Simulation summary

## h-BN in P63/mmc, +3% biaxial strain in the (0001) plane, other dimensions held
SCAN results
remark: doubtful
harmonic average of the effective mass of holes over crystal directions: 1.003 mₑ

## Ta2InLuO8 in P2, no. 3
LDA results
remark: doubtful
harmonic average of the effective mass of holes over crystal directions: 1.454 mₑ